{"compound": "Hf2PtS3Se3", "space_group": "Cm, #8", "method": "MACE-MPA-0+D3(BJ) (machine-learned potential)", "B_0 [GPa]": 34}
{"compound": "PtNiSi2", "space_group": "P21/m, #11", "method": "DFT-r2SCAN", "B_0 [GPa]": 188}
{"compound": "SrCaAg3", "space_group": "Cmcm, #63", "method": "PET-MAD-S 1.6 (machine-learned potential)", "B_0 [GPa]": 41}
{"compound": "AgSbS2 (silver antimony sulfide)", "space_group": "Pnma, #62", "method": "PET-OMAD-S (machine-learned potential)", "B_0 [GPa]": 43}
{"compound": "ordered NaSe0.25S0.75", "space_group": "P3m1, #156", "method": "DFT-PBEsol", "B_0 [GPa]": 27}
{"compound": "NaHgPbSb", "space_group": "F-43m", "method": "MACE-MPA-0 (machine-learned potential)", "B_0 [GPa]": 29}
{"compound": "LaAuSi", "space_group": "Cmcm", "method": "PET-OMAD-S (machine-learned potential)", "B_0 [GPa]": 87}
{"compound": "Mg4In3", "space_group": "P63/m, #176", "method": "DFT-HSE06", "B_0 [GPa]": 41}
{"compound": "Ga5Sb2AsSe3", "space_group": "Pmm2, #25", "method": "DFT-PBEsol", "B_0 [GPa]": 36}
{"compound": "CaMnFeC2", "space_group": "Fdd2, #43", "method": "PET-OMat-S (machine-learned potential)", "B_0 [GPa]": 186}
{"compound": "Al3B3As4Sb2", "space_group": "P3m1, #156", "method": "DFT-PBEsol", "B_0 [GPa]": 81}
{"compound": "W4CoCuAl10", "space_group": "P4/mmm, #123", "method": "EAM (force field)", "B_0 [GPa]": 123}
{"compound": "Mg14YSc", "space_group": "P4/mmm, #123", "method": "DFT-HSE06", "B_0 [GPa]": 39}
{"compound": "Sr2CaP2O8", "space_group": "R-3m, #166", "method": "DFT-PBEsol", "B_0 [GPa]": 100}
{"compound": "CdMg2S2Se", "space_group": "Cm, #8", "method": "PET-OMAD-S (machine-learned potential)", "B_0 [GPa]": 53}
{"compound": "InGaAsP", "space_group": "P1, #1", "method": "MACE-MPA-0 (machine-learned potential)", "B_0 [GPa]": 55}
{"compound": "CuAuInAlTe4", "space_group": "I-4", "method": "PET-OMat-S (machine-learned potential)", "B_0 [GPa]": 45}
{"compound": "HfCoSi3", "space_group": "Cmmm, #65", "method": "PET-OMat-S (machine-learned potential)", "B_0 [GPa]": 151}
{"compound": "SrY2F8", "space_group": "C2/m, #12", "method": "PET-MAD-S 1.6 (machine-learned potential)", "B_0 [GPa]": 90}
{"compound": "Cs2RbI3", "space_group": "Immm", "method": "SevenNet-0 (machine-learned potential)", "B_0 [GPa]": 10}
{"compound": "BaSrIn2P2", "space_group": "Imma, #74", "method": "DFT-PBEsol", "B_0 [GPa]": 37}
{"compound": "Lu2TaNbO8", "space_group": "C2, #5", "method": "SevenNet-l3i5 (machine-learned potential)", "B_0 [GPa]": 153}
{"compound": "Fe4CoPt3", "space_group": "I4/mmm, #139", "method": "PET-OMat-S (machine-learned potential)", "B_0 [GPa]": 182}
{"compound": "YSn", "space_group": "P21/m, #11", "method": "DFT-HSE06", "B_0 [GPa]": 70}